Calculated properties

* C$_{15}$H$_{8}$ClNO$_{2}$ (No. 2): r2SCAN+rVV10 C$_{11}$ 21.7 GPa, C$_{12}$ 7.4 GPa, C$_{13}$ 11.3 GPa, C$_{22}$ 18.9 GPa, C$_{23}$ 12.0 GPa, C$_{33}$ 22.4 GPa
* CoIr$_{5}$ (No. 12): DFT-r2SCAN average net Bader charge per Co atom 0.54 e, average net Bader charge per Ir atom -0.11 e
* K$_{2}$BeSnS$_{4}$ (No. 82): r2SCAN+rVV10 S 3p-band center vs. VBM (occupied states) -1.76 eV
* Mg$_{3}$AgZn$_{8}$ (No. 160): DFT-r2SCAN average net Bader charge per Mg atom 1.57 e, average net Bader charge per Ag atom -0.43 e, average net Bader charge per Zn atom -0.54 e
* Ni2IrPdSi2 (P4mm): DFT-r2SCAN mean Bader atomic volume of nickel 10.6 Å^3, mean Bader atomic volume of iridium 18.4 Å^3, mean Bader atomic volume of palladium 15.4 Å^3, mean Bader atomic volume of silicon 9.5 Å^3
* Sc$_{2}$ZrP$_{2}$ (No. 127): DFT-r2SCAN magnetic moment per atom 0.00 μB per atom
* Sr$_{2}$InGa$_{2}$ (No. 12): DFT-r2SCAN D(E$_{F}$) 0.45 per eV per atom
* Ca$_{3}$Cu$_{3}$Al$_{8}$ (No. 12): DFT-r2SCAN colour parameter L* 83, a* 1, CIELAB b* 0.00, colour coordinate C* (CIELAB) 2
* Ba$_{2}$Zn$_{3}$Sb$_{2}$O$_{2}$ (No. 139): DFT-r2SCAN plasma energy ħω_p 0.50 eV, rms Fermi velocity ⟨v_F²⟩^(1/2) 2.95 ×10⁵ m/s, product of electrical resistivity ρ and carrier mean free path λ 650 ×10⁻¹⁶ Ω m², minimum plasma energy ħω_p 0.17 eV, ħω_p (max) 0.61 eV, ρ × λ (best axis) 463 ×10⁻¹⁶ Ω m²
* Mg3Au3Al2 (P63/mcm): DFT-r2SCAN unscreened Drude ħω_p 5.15 eV, smallest principal value of unscreened ħω_p 4.97 eV, lowest plasmon energy 9.74 eV, quasi-static Q$_{LSPR}$ (−ε$_{1}$/ε$_{2}$) at 633 nm 0.90, solar absorptance of an opaque sample 24 %, visible light transmittance of a 10 nm film 19 %
* Na$_{2}$LaYTe$_{4}$ (No. 10): r2SCAN+rVV10 number of electrons in occupied 5d states per La atom 1.9, number of electrons in occupied 4f states per La atom 0.2, La 4f-band center vs. VBM (occupied states) -0.90 eV, number of electrons in occupied 4d states per Y atom 1.8, number of electrons in occupied 5s states per Te atom 1.7, Te 5s-band center vs. VBM (occupied states) -9.97 eV
* Pd$_{2}$HfGe (No. 63): DFT-r2SCAN minimum Pd–Ge interatomic distance 2.52 Å, minimum Hf–Ge interatomic distance 2.83 Å